According to r²SCAN+rVV10, the reaction O-H* + O-Nb(OEt)4* → (O)2Nb(OEt)3* + EtOH (later ligand exchange; following O-H* + Nb(OEt)5 → O-Nb(OEt)4* + EtOH; the grafted Nb is bonded to one O and one OH of the surface) on a-SiO2 (4.1 OH/nm²) (cell area 1.45 nm²) (remark: one patch of a glass that a learned potential made) has a zero-point correction to the activation barrier of -0.10 eV and a zero-point correction to the reaction energy (to the separated products) of -0.04 eV.